Simulation summary

- Na2SiP2 [Ibam]: hybrid DFT (HSE06) calculated minimum direct band gap 2.048 eV